{"compound": "KBiF₆", "space_group": "R3̄, no. 148", "method": "r²SCAN", "Hill-averaged shear modulus G_H [GPa]": 12.51, "aggregate Young's modulus Y (VRH) [GPa]": 31.56, "elastic stiffness coefficient c11 [GPa]": 46.61, "elastic stiffness coefficient c12 [GPa]": 16.30, "elastic stiffness coefficient c13 [GPa]": 7.40}
{"compound": "PbHfSe₃", "space_group": "Pm3̄m, no. 221", "method": "GGA-PBEsol", "Hill-averaged shear modulus G_H [GPa]": 24.92, "aggregate Young's modulus Y (VRH) [GPa]": 67.00, "elastic stiffness coefficient c11 [GPa]": 128.0, "elastic stiffness coefficient c12 [GPa]": 43.63, "elastic stiffness coefficient c44 [GPa]": 17.26, "Poisson's ratio (Voigt–Reuss–Hill average)": 0.344}
{"compound": "Zr₄Mn₂Ir₄NiPtAl₄", "space_group": "I4̄2m, no. 121", "method": "MACE-MPA-0 (machine-learned potential)", "Hill-averaged shear modulus G_H [GPa]": 40.92, "aggregate Young's modulus Y (VRH) [GPa]": 113.6, "elastic stiffness coefficient c11 [GPa]": 216.8, "elastic stiffness coefficient c12 [GPa]": 129.3, "elastic stiffness coefficient c13 [GPa]": 163.1, "elastic stiffness coefficient c33 [GPa]": 176.4}
{"compound": "Fe5Co2Ni5", "space_group": "C2/m", "method": "EAM (force field)", "Hill-averaged shear modulus G_H [GPa]": 51.45, "aggregate Young's modulus Y (VRH) [GPa]": 138.1, "Poisson's ratio (Voigt–Reuss–Hill average)": 0.342, "polycrystalline longitudinal sound velocity [km s⁻¹]": 5.028, "shear sound speed (polycrystalline) [km s⁻¹]": 2.462, "elastic Debye temperature θ_D [K]": 367.3}
{"compound": "HfTi₂Al₂N₅", "space_group": "R3̄m, no. 166", "method": "PET-OMat-S (machine-learned potential)", "Hill-averaged shear modulus G_H [GPa]": 151.2, "aggregate Young's modulus Y (VRH) [GPa]": 375.3, "elastic stiffness coefficient c11 [GPa]": 429.7, "elastic stiffness coefficient c12 [GPa]": 133.9, "elastic stiffness coefficient c13 [GPa]": 139.1, "elastic stiffness coefficient c33 [GPa]": 497.5}
{"compound": "LaNbB₄", "space_group": "P6/mmm, no. 191", "method": "PET-OMat-S (machine-learned potential)", "Hill-averaged shear modulus G_H [GPa]": 220.2, "aggregate Young's modulus Y (VRH) [GPa]": 490.6, "elastic stiffness coefficient c11 [GPa]": 517.5, "elastic stiffness coefficient c12 [GPa]": 50.48, "elastic stiffness coefficient c13 [GPa]": 84.22, "elastic stiffness coefficient c33 [GPa]": 434.2}
{"compound": "Co₄Pt₄Ni", "space_group": "I4/mmm, no. 139", "method": "SevenNet-0 (machine-learned potential)", "Hill-averaged shear modulus G_H [GPa]": 68.90, "aggregate Young's modulus Y (VRH) [GPa]": 187.4, "elastic stiffness coefficient c11 [GPa]": 342.1, "elastic stiffness coefficient c12 [GPa]": 143.6, "elastic stiffness coefficient c13 [GPa]": 194.7, "elastic stiffness coefficient c33 [GPa]": 264.9}
{"compound": "ordered In₀.₂₅Ga₀.₇₅N", "space_group": "R3m, no. 160", "system": "keeping the InAl₃N₄ lattice", "method": "PET-OMAD-S (machine-learned potential)", "Hill-averaged shear modulus G_H [GPa]": 79.87, "aggregate Young's modulus Y (VRH) [GPa]": 212.7, "elastic stiffness coefficient c11 [GPa]": 336.0, "elastic stiffness coefficient c12 [GPa]": 149.5, "elastic stiffness coefficient c13 [GPa]": 129.8, "elastic stiffness coefficient c33 [GPa]": 404.9}
{"compound": "SrTiIrAl", "space_group": "F4̄3m, no. 216", "method": "LDA", "Hill-averaged shear modulus G_H [GPa]": 18.22, "aggregate Young's modulus Y (VRH) [GPa]": 52.10, "elastic stiffness coefficient c11 [GPa]": 179.7, "elastic stiffness coefficient c12 [GPa]": 96.38, "elastic stiffness coefficient c44 [GPa]": 9.68}
{"compound": "ZrMo₇", "space_group": "P4/mmm, no. 123", "method": "EAM (force field)", "Hill-averaged shear modulus G_H [GPa]": 110.1, "aggregate Young's modulus Y (VRH) [GPa]": 288.7, "elastic stiffness coefficient c11 [GPa]": 406.5, "elastic stiffness coefficient c12 [GPa]": 188.7, "elastic stiffness coefficient c13 [GPa]": 177.9, "elastic stiffness coefficient c33 [GPa]": 392.7}
{"compound": "La2GeBr2", "space_group": "P-3m1", "system": "on the lattice of La2SiBr2", "method": "vdW-DF-C09", "Hill-averaged shear modulus G_H [GPa]": 17.43, "aggregate Young's modulus Y (VRH) [GPa]": 44.56, "elastic stiffness coefficient c11 [GPa]": 73.00, "elastic stiffness coefficient c12 [GPa]": 27.86, "elastic stiffness coefficient c13 [GPa]": 22.75}
{"compound": "Li₂CaAg₂P₂", "space_group": "R3̄m, no. 166", "method": "PET-OMAD-S (machine-learned potential)", "Hill-averaged shear modulus G_H [GPa]": 30.88, "aggregate Young's modulus Y (VRH) [GPa]": 79.06, "elastic stiffness coefficient c11 [GPa]": 140.1, "elastic stiffness coefficient c12 [GPa]": 63.05, "elastic stiffness coefficient c13 [GPa]": 19.88, "elastic stiffness coefficient c33 [GPa]": 85.88}
{"compound": "Pt₄Cd₃Al", "space_group": "I4/mmm, no. 139", "system": "keeping the Pt₄Zn₃Al lattice", "method": "SevenNet-0 (machine-learned potential)", "Hill-averaged shear modulus G_H [GPa]": 54.53, "aggregate Young's modulus Y (VRH) [GPa]": 153.5, "elastic stiffness coefficient c11 [GPa]": 320.5, "elastic stiffness coefficient c12 [GPa]": 231.8, "elastic stiffness coefficient c13 [GPa]": 271.7, "elastic stiffness coefficient c33 [GPa]": 312.8}
{"compound": "ZnHg₄Se₂Te₃", "space_group": "I4̄m2, no. 119", "method": "Stillinger-Weber (force field)", "Hill-averaged shear modulus G_H [GPa]": 16.63, "aggregate Young's modulus Y (VRH) [GPa]": 44.67, "elastic stiffness coefficient c11 [GPa]": 72.26, "elastic stiffness coefficient c12 [GPa]": 31.39, "elastic stiffness coefficient c13 [GPa]": 38.69, "elastic stiffness coefficient c33 [GPa]": 64.32}
{"compound": "NaCl-type NpN", "method": "HSE", "remark": "doubtful", "Hill-averaged shear modulus G_H [GPa]": 94.36, "aggregate Young's modulus Y (VRH) [GPa]": 243.2, "elastic stiffness coefficient c11 [GPa]": 355.5, "elastic stiffness coefficient c12 [GPa]": 109.7, "elastic stiffness coefficient c44 [GPa]": 78.99, "Poisson's ratio (Voigt–Reuss–Hill average)": 0.288}
{"compound": "MoCoSi", "space_group": "Pnma, no. 62", "method": "PET-OMat-S (machine-learned potential)", "Hill-averaged shear modulus G_H [GPa]": 114.4, "aggregate Young's modulus Y (VRH) [GPa]": 294.7, "Poisson's ratio (Voigt–Reuss–Hill average)": 0.288, "polycrystalline longitudinal sound velocity [km s⁻¹]": 6.917, "shear sound speed (polycrystalline) [km s⁻¹]": 3.773, "elastic Debye temperature θ_D [K]": 538.3}
{"compound": "Rb₂HCl", "space_group": "P4/mmm, no. 123", "method": "PET-OMAD-S (machine-learned potential)", "Hill-averaged shear modulus G_H [GPa]": 8.93, "aggregate Young's modulus Y (VRH) [GPa]": 22.14, "elastic stiffness coefficient c11 [GPa]": 25.31, "elastic stiffness coefficient c12 [GPa]": 12.63, "elastic stiffness coefficient c13 [GPa]": 4.03, "elastic stiffness coefficient c33 [GPa]": 35.64}
{"compound": "ordered Ga₀.₅Al₀.₅Sb", "space_group": "Cm, no. 8", "method": "MACE-MPA-0 (machine-learned potential)", "Hill-averaged shear modulus G_H [GPa]": 25.70, "aggregate Young's modulus Y (VRH) [GPa]": 66.03, "Poisson's ratio (Voigt–Reuss–Hill average)": 0.284, "empirically estimated Vickers hardness [GPa]": 3.881, "polycrystalline longitudinal sound velocity [km s⁻¹]": 4.243, "shear sound speed (polycrystalline) [km s⁻¹]": 2.329, "observed": "Ga0.5Al0.5Sb (alloy, F-43m): Knoop hardness 335 kgf/mm² (polycrystal)"}
{"compound": "MgNi₂Cl₆", "space_group": "C2/m, no. 12", "method": "rVV10", "Hill-averaged shear modulus G_H [GPa]": 14.82, "aggregate Young's modulus Y (VRH) [GPa]": 38.04, "largest single-site spin moment (m_max) [μ_B]": 1.493, "Poisson's ratio (Voigt–Reuss–Hill average)": 0.283}
{"compound": "Sr5PbSe6", "space_group": "P-31m", "system": "on the lattice of Sr5PbTe6", "method": "r²SCAN", "Hill-averaged shear modulus G_H [GPa]": 15.48, "aggregate Young's modulus Y (VRH) [GPa]": 35.66, "elastic stiffness coefficient c11 [GPa]": 41.34, "elastic stiffness coefficient c12 [GPa]": 8.75, "elastic stiffness coefficient c13 [GPa]": -1.68}
{"compound": "Zn₃BeN₂O", "space_group": "P4/mmm, no. 123", "method": "MACE-MPA-0 (machine-learned potential)", "Hill-averaged shear modulus G_H [GPa]": 39.39, "aggregate Young's modulus Y (VRH) [GPa]": 108.6, "elastic stiffness coefficient c11 [GPa]": 265.8, "elastic stiffness coefficient c12 [GPa]": 69.49, "elastic stiffness coefficient c13 [GPa]": 106.0, "elastic stiffness coefficient c33 [GPa]": 239.6}
{"compound": "CaNiO", "space_group": "P4₂/mmc, no. 131", "method": "HSE", "Hill-averaged shear modulus G_H [GPa]": 52.36, "aggregate Young's modulus Y (VRH) [GPa]": 133.8, "elastic stiffness coefficient c11 [GPa]": 284.9, "elastic stiffness coefficient c12 [GPa]": 48.87, "elastic stiffness coefficient c13 [GPa]": 37.86, "elastic stiffness coefficient c33 [GPa]": 138.0}
{"compound": "SrO", "space_group": "P63/mmc", "method": "N12", "Hill-averaged shear modulus G_H [GPa]": 27.90, "aggregate Young's modulus Y (VRH) [GPa]": 74.54, "energy relative to the rock-salt phase [meV atom⁻¹]": 53.44, "shear sound speed (polycrystalline) [km s⁻¹]": 2.539, "elastic Debye temperature θ_D [K]": 313.2, "observed": "SrO (cubic, Fm-3m): shear modulus 59 GPa (293 K, polycrystal average from single-crystal data), Young's modulus 143 GPa (polycrystal, 293 K, isotropic average from single-crystal data); SrO (rock salt, Fm-3m): transverse speed of sound 3.43 km/s (single crystal, 300 K, Hill average from single-crystal constants, ultrasonic pulse), Debye temperature 437.8 K (298 K, from elastic constants, Hill average of single-crystal elastic constants, ultrasonic pulse)"}
{"compound": "LaHfBiO₆", "space_group": "P312, no. 149", "method": "GGA-PBEsol", "Hill-averaged shear modulus G_H [GPa]": 48.57, "aggregate Young's modulus Y (VRH) [GPa]": 129.0, "elastic stiffness coefficient c11 [GPa]": 225.3, "elastic stiffness coefficient c12 [GPa]": 120.5, "elastic stiffness coefficient c13 [GPa]": 90.06}
{"compound": "Y₂CuAl", "space_group": "P4/mmm, no. 123", "method": "PET-OMat-S (machine-learned potential)", "Hill-averaged shear modulus G_H [GPa]": 32.52, "aggregate Young's modulus Y (VRH) [GPa]": 83.35, "elastic stiffness coefficient c11 [GPa]": 87.96, "elastic stiffness coefficient c12 [GPa]": 46.50, "elastic stiffness coefficient c13 [GPa]": 53.35, "elastic stiffness coefficient c33 [GPa]": 91.36}
{"compound": "Mn₄OsGa", "space_group": "C2/m, no. 12", "method": "PET-OMat-S (machine-learned potential)", "Hill-averaged shear modulus G_H [GPa]": 56.89, "aggregate Young's modulus Y (VRH) [GPa]": 152.0, "Poisson's ratio (Voigt–Reuss–Hill average)": 0.336, "polycrystalline longitudinal sound velocity [km s⁻¹]": 4.782, "shear sound speed (polycrystalline) [km s⁻¹]": 2.378, "elastic Debye temperature θ_D [K]": 336.2}
{"compound": "Ga₂AlN₂As", "space_group": "P3m1, no. 156", "method": "PET-MAD-S 1.6 (machine-learned potential)", "Hill-averaged shear modulus G_H [GPa]": 58.16, "aggregate Young's modulus Y (VRH) [GPa]": 151.9, "elastic stiffness coefficient c11 [GPa]": 196.8, "elastic stiffness coefficient c12 [GPa]": 84.32, "elastic stiffness coefficient c13 [GPa]": 87.75, "elastic stiffness coefficient c33 [GPa]": 270.6}
{"compound": "CdHgZn₆Te₈", "space_group": "Cm, no. 8", "method": "PET-OMAD-S (machine-learned potential)", "Hill-averaged shear modulus G_H [GPa]": 19.37, "aggregate Young's modulus Y (VRH) [GPa]": 50.89, "Poisson's ratio (Voigt–Reuss–Hill average)": 0.314, "polycrystalline longitudinal sound velocity [km s⁻¹]": 3.431, "shear sound speed (polycrystalline) [km s⁻¹]": 1.788, "elastic Debye temperature θ_D [K]": 192.6}
{"compound": "Ru2Cu7", "space_group": "Immm", "method": "MACE-MPA-0 (machine-learned potential)", "Hill-averaged shear modulus G_H [GPa]": 56.89, "aggregate Young's modulus Y (VRH) [GPa]": 151.6, "Poisson's ratio (Voigt–Reuss–Hill average)": 0.332, "polycrystalline longitudinal sound velocity [km s⁻¹]": 4.884, "shear sound speed (polycrystalline) [km s⁻¹]": 2.448, "elastic Debye temperature θ_D [K]": 351.6}
{"compound": "Mn₂FeSn₃", "space_group": "Cmmm, no. 65", "method": "r²SCAN", "remark": "doubtful", "Hill-averaged shear modulus G_H [GPa]": 49.25, "aggregate Young's modulus Y (VRH) [GPa]": 113.0, "Poisson's ratio (Voigt–Reuss–Hill average)": 0.147, "polycrystalline longitudinal sound velocity [km s⁻¹]": 4.006, "shear sound speed (polycrystalline) [km s⁻¹]": 2.578, "elastic Debye temperature θ_D [K]": 313.1}
{"compound": "Ta₂CrMn", "space_group": "Fm3̄m, no. 225", "method": "SevenNet-l3i5 (machine-learned potential)", "Hill-averaged shear modulus G_H [GPa]": 30.83, "aggregate Young's modulus Y (VRH) [GPa]": 88.94, "elastic stiffness coefficient c11 [GPa]": 327.3, "elastic stiffness coefficient c12 [GPa]": 224.3, "elastic stiffness coefficient c44 [GPa]": 21.56, "Poisson's ratio (Voigt–Reuss–Hill average)": 0.443}
{"compound": "TaAu₅", "space_group": "P6̄2m, no. 189", "method": "EAM (force field)", "Hill-averaged shear modulus G_H [GPa]": 20.65, "aggregate Young's modulus Y (VRH) [GPa]": 59.24, "elastic stiffness coefficient c11 [GPa]": 179.8, "elastic stiffness coefficient c12 [GPa]": 149.4, "elastic stiffness coefficient c13 [GPa]": 118.4, "elastic stiffness coefficient c33 [GPa]": 222.7}